DFT results

Crystal; Symmetry; System; Theory; Result
orthorhombic Sr₂ScAlS₅; Cmc2₁; 2p3/2 core orbital of sulfur; HSE06; E_B measured from E_VBM 159.65 eV
monoclinic Ga₇BN₈; Cm; 1s core orbital of nitrogen, reference: TiN, in space group 225; r2SCAN; "E_B measured from E_VBM 395.80 eV; core-level shift (CLS) -1.37 eV; ΔBE (initial-state contribution) -2.31 eV; screening correction to the initial-state core-level shift 0.94 eV"
CuAu-ordered InGaP2; P-4m2; P 2p core level, reference: CoP, in space group 62; r2SCAN; "E_B measured from E_VBM 127.83 eV; core-level shift (CLS) -1.67 eV; ΔBE (initial-state contribution) -2.04 eV; screening correction to the initial-state core-level shift 0.37 eV"
monoclinic Bi₂In₄S₉; P2₁/m; 4f7/2 core orbital of bismuth; HSE06; E_B measured from E_VBM 155.82 eV
FePO4; Cmcm; O 1s core level, reference: IrO2, in space group 136; r2SCAN; "E_B measured from E_VBM 529.14 eV; core-level shift (CLS) -0.86 eV; ΔBE (initial-state contribution) -2.85 eV; screening correction to the initial-state core-level shift 1.99 eV"
cubic Y₂O₃; -; 1s core orbital of oxygen, reference: IrO2, in space group 136; r2SCAN; "E_B measured from E_VBM 527.43 eV; core-level shift (CLS) -2.57 eV; ΔBE (initial-state contribution) -4.25 eV; screening correction to the initial-state core-level shift 1.68 eV"
3C-SiC; F4̄3m; 2p core orbital of silicon, reference: silicon, in space group 227; r2SCAN; "E_B measured from E_VBM 99.09 eV; core-level shift (CLS) 0.30 eV; ΔBE (initial-state contribution) -0.54 eV; screening correction to the initial-state core-level shift 0.84 eV"
orthorhombic SrY₂O₄; Pnma; 1s core orbital of oxygen, reference: IrO2, in space group 136; r2SCAN; "E_B measured from E_VBM 527.51 eV; core-level shift (CLS) -2.49 eV; ΔBE (initial-state contribution) -4.10 eV; screening correction to the initial-state core-level shift 1.61 eV"
cubic Y₄C₃; I4̄3d; 1s core orbital of carbon; HSE06; E_B measured from E_VBM 280.77 eV
Ba2CaS3; Immm; Ba 3d core level, reference: barium, in space group 229; r2SCAN; "E_B measured from E_VBM 778.51 eV; core-level shift (CLS) -1.99 eV; ΔBE (initial-state contribution) -3.50 eV; screening correction to the initial-state core-level shift 1.51 eV"
2H-YCuO₂; -; 2p core orbital of copper, reference: copper, in space group 225; r2SCAN; "E_B measured from E_VBM 932.08 eV; core-level shift (CLS) -0.62 eV; ΔBE (initial-state contribution) -1.88 eV; screening correction to the initial-state core-level shift 1.27 eV"
monoclinic fergusonite LuNbO₄; -; 3d5/2 core orbital of niobium; HSE06; E_B measured from E_VBM 202.89 eV
tetragonal ordered Mg₀.₅Zn₀.₅Se; P4̄m2; 3d5/2 core orbital of selenium; HSE06; E_B measured from E_VBM 52.11 eV
cubic LaAlO3; Pm-3m; Al 2p core level, reference: aluminium, in space group 225; r2SCAN; "E_B measured from E_VBM 71.76 eV; core-level shift (CLS) -0.94 eV; ΔBE (initial-state contribution) -3.09 eV; screening correction to the initial-state core-level shift 2.14 eV"
sanbornite (BaSi₂O₅); -; 3d core orbital of barium, reference: barium, in space group 229; r2SCAN; "E_B measured from E_VBM 778.08 eV; core-level shift (CLS) -2.42 eV; ΔBE (initial-state contribution) -4.94 eV; screening correction to the initial-state core-level shift 2.52 eV"
AlSb; -; 2p core orbital of aluminum, reference: aluminium, in space group 225; r2SCAN; "E_B measured from E_VBM 72.84 eV; core-level shift (CLS) 0.14 eV; ΔBE (initial-state contribution) -0.24 eV; screening correction to the initial-state core-level shift 0.38 eV"